dirubidium selenide (Pnma) | r2SCAN+rVV10 shifted to the HSE06 gap | refractive index at long wavelengths: 1.91 | electronic permittivity: 3.66 | refractive index at 589 nm: 2.02 | birefringence at long wavelengths: 0.019 | birefringence at 589 nm: 0.025 | onset of direct absorption at 1 per μm: 2.93 eV
K3BP2 (C2/c) | r2SCAN+rVV10 shifted to the HSE06 gap | refractive index at long wavelengths: 2.15 | electronic permittivity: 4.62 | refractive index at 589 nm: 2.38 | birefringence at long wavelengths: 0.637 | birefringence at 589 nm: 0.964 | onset of direct absorption at 1 per μm: 2.85 eV
Ca2BiO2(AsO4) (Cmc21) | r2SCAN shifted to the HSE06 gap | refractive index at long wavelengths: 1.90 | electronic permittivity: 3.60 | refractive index at 589 nm: 1.94 | birefringence at long wavelengths: 0.084 | birefringence at 589 nm: 0.092 | Abbe number: 33
Ba9Ge4O (I4/m) | r2SCAN shifted to the HSE06 gap | refractive index at long wavelengths: 4.19 | electronic permittivity: 17.6 | refractive index at 589 nm: 2.91 | birefringence at long wavelengths: 0.128 | birefringence at 589 nm: 0.443 | onset of direct absorption at 1 per μm: 0.59 eV
Pr2MgPtO6 (P21/c) | r2SCAN shifted to the HSE06 gap | refractive index at long wavelengths: 2.16 | electronic permittivity: 4.67 | refractive index at 589 nm: 2.21 | birefringence at long wavelengths: 0.032 | birefringence at 589 nm: 0.034 | Abbe number: 30
LuBi(BO3)2 (R-3) | r2SCAN shifted to the HSE06 gap | refractive index at long wavelengths: 1.95 | electronic permittivity: 3.80 | refractive index at 589 nm: 1.99 | birefringence at long wavelengths: 0.071 | birefringence at 589 nm: 0.078 | Abbe number: 34
ordered MgTe0.25Se0.75 (R3m) | r2SCAN+rVV10 shifted to the HSE06 gap | refractive index at long wavelengths: 2.15 | electronic permittivity: 4.63 | refractive index at 589 nm: 2.25 | birefringence at long wavelengths: 0.005 | birefringence at 589 nm: 0.006 | onset of direct absorption at 1 per μm: 3.41 eV
Sr3Mg2Cu2As4 (P-3m1) | r2SCAN shifted to the HSE06 gap | refractive index at long wavelengths: 3.03 | electronic permittivity: 9.18 | refractive index at 589 nm: 3.50 | birefringence at long wavelengths: 0.284 | birefringence at 589 nm: 0.305 | onset of direct absorption at 1 per μm: 1.29 eV
CuSb6O8(SO4)2 (P-1) | r2SCAN+rVV10 shifted to the HSE06 gap | refractive index at long wavelengths: 1.98 | electronic permittivity: 3.91 | refractive index at 589 nm: 2.04 | birefringence at long wavelengths: 0.095 | birefringence at 589 nm: 0.142 | Abbe number: 17
Na2TlAgBr6 (R3) | r2SCAN+rVV10 shifted to the HSE06 gap | refractive index at long wavelengths: 2.25 | electronic permittivity: 5.07 | refractive index at 589 nm: 3.01 | birefringence at long wavelengths: 0.060 | birefringence at 589 nm: 0.374 | onset of direct absorption at 1 per μm: 1.56 eV
CoGa2Se4 (I-4) | r2SCAN shifted to the HSE06 gap | refractive index at long wavelengths: 2.55 | electronic permittivity: 6.50 | refractive index at 589 nm: 2.75 | birefringence at long wavelengths: 0.033 | birefringence at 589 nm: 0.056 | onset of direct absorption at 1 per μm: 2.79 eV
Na3CuTi2S6 (C2/m) | r2SCAN shifted to the HSE06 gap | refractive index at long wavelengths: 3.24 | electronic permittivity: 10.5 | refractive index at 589 nm: 2.64 | birefringence at long wavelengths: 0.981 | birefringence at 589 nm: 0.234 | onset of direct absorption at 1 per μm: 1.21 eV